Simulation summary

Y4Ir3Ga (space group Pmm2) by r2SCAN => DOS(E_F) 0.59 per eV per atom
Mg4Rh3Ag (space group R-3m) by r2SCAN => DOS(E_F) 0.37 per eV per atom
Hf2Zr3Ni2 (space group C2/m) by r2SCAN => DOS(E_F) 0.96 per eV per atom
TaFeIrPt (space group Pmmm) by r2SCAN => DOS(E_F) 0.33 per eV per atom
Sr2Cu4SnSb3 (space group P-4m2) by r2SCAN => DOS(E_F) 0.33 per eV per atom
Ir2CuB2 (space group I4/mmm) by r2SCAN => DOS(E_F) 0.30 per eV per atom
YPd14Bi (space group P4/mmm) by r2SCAN => DOS(E_F) 1.03 per eV per atom
Pt4GaAl (space group Cmcm) by r2SCAN => DOS(E_F) 0.37 per eV per atom
BaAu2SbSe4 (space group I222) by r2SCAN+rVV10 => DOS(E_F) 0.32 per eV per atom
MnFeCoGa (space group Pmmm) by r2SCAN => DOS(E_F) 0.49 per eV per atom
Hf3IrPd2Al3 (space group P-62m) by r2SCAN => DOS(E_F) 0.53 per eV per atom
CoNi (space group R-3m) by r2SCAN => DOS(E_F) 1.00 per eV per atom
Sc2RhGe (space group P2_1/m) by r2SCAN => DOS(E_F) 0.39 per eV per atom
Rh3S4 (space group Fd-3m) by r2SCAN => DOS(E_F) 0.34 per eV per atom
AgMnIrO6 (space group P-31c) by r2SCAN => DOS(E_F) 0.26 per eV per atom
Zr3Mo (space group Imm2) by r2SCAN => DOS(E_F) 0.83 per eV per atom